Simulation summary

* OsTlNaBr₆ in P3̄1c, trigonal: r2SCAN+rVV10 theoretical smallest direct band-gap energy Eg,dir 0.44 eV, theoretical band gap with SOC 0.00 eV